First-principles data

| formula | symmetry | method | plasma frequency [eV] | rms Fermi velocity [×10⁵ m/s] | resistivity times mean free path [×10⁻¹⁶ Ω m²] | lowest plasma frequency [eV] | highest plasma frequency [eV] | resistivity times mean free path along best axis [×10⁻¹⁶ Ω m²] |
|---|---|---|---|---|---|---|---|---|
| In2TaNb2S6 | R32 | r2SCAN+rVV10 | 2.15 | 3.84 | 41.9 | 0.62 | 2.59 | 28.8 |
| In4Sn3 intermetallic | R-3m, No. 166 | r²SCAN | 7.18 | 10.2 | 10.4 | 6.89 | 7.32 | 9.95 |
| europium iridium germanide EuIrGe3 | I4mm, No. 107 | r²SCAN | 3.23 | 4.23 | 21.0 | 3.02 | 3.62 | 16.1 |
| RuCuAl2 intermetallic | P4/mmm, No. 123 | r²SCAN | 6.02 | 7.24 | 10.1 | 5.35 | 6.33 | 9.16 |
| MgTi2W intermetallic | P4/mmm, No. 123 | r²SCAN | 3.46 | 3.12 | 13.6 | 2.81 | 3.74 | 11.7 |
| manganese gallium silicide MnGaSi | I4/mmm, No. 139 | r²SCAN | 3.16 | 3.54 | 18.3 | 1.40 | 3.74 | 13.2 |
| Sr2CoFeO6 | Cmmm | r2SCAN+U | 2.85 | 4.89 | 33.8 | 2.64 | 3.18 | 27.5 |
| FePd15Bi4 | P4/mmm | r²SCAN | 2.83 | 3.11 | 22.5 | 2.19 | 3.10 | 18.9 |
| Y4Pt2Ga5 intermetallic | P2/m, No. 10 | r²SCAN | 4.16 | 5.20 | 15.8 | 3.28 | 5.35 | 10.1 |
| Ta3Rh4Pd intermetallic | Pmma, No. 51 | r²SCAN | 2.90 | 2.65 | 17.3 | 2.43 | 3.15 | 14.4 |
| Fe3Pt2 intermetallic | Fdd2, No. 43 | r²SCAN | 4.59 | 5.01 | 16.7 | 4.25 | 5.08 | 12.7 |
| lanthanum copper silicide LaCuSi3 | I4mm, No. 107 | r²SCAN | 5.57 | 7.36 | 13.1 | 3.44 | 6.38 | 10.4 |